DFT results

Formula	Symmetry	Case	Theory	Electron work function [eV]
Nb₂WCN₂	Amm2	(010)-oriented surface, 4.4 Å film	DFT (PBE)	4.1